How well do first-principles methods describe A15 V3As?

### Band gap
| source | value | notes |
|---|---|---|
| measured | 0 eV | A15, a metal, no gap |
| rMS-RPBEl | 0.00 eV | calculated |
| PBEsol+DMFT | 0.00 eV | calculated |
| HSE06 | 0.00 eV | calculated |
| HISS | 0.00 eV | calculated |
| PBEsol | 0.00 eV | calculated |
| MS2 | 0.00 eV | calculated |
| BEEF-vdW | 0.00 eV | calculated |
| optB88-vdW | 0.00 eV | calculated |
| PBE | 0.00 eV | calculated |
| LDA | 0.00 eV | calculated |
| mBEEF | 0.00 eV | calculated |
| r2SCAN | 0.00 eV | calculated |
| LDA (VWN) | 0.00 eV | calculated |
| rev-vdW-DF2 | 0.00 eV | calculated |

### Lattice constant a
| source | value | notes |
|---|---|---|
| measured | 4.743 Å | A15 |
| PBE | 4.733 Å | calculated |
| PBEsol | 4.676 Å | calculated |
| r2SCAN | 4.704 Å | calculated |

### Superconducting temperature
| source | value | notes |
|---|---|---|
| measured | 0.2 K | A15, highest reported, composition may deviate from 3:1 |
| anisotropic Eliashberg theory in r2SCAN | 0.8 K | calculated |
| isotropic Eliashberg theory in r2SCAN | 0.6 K | calculated |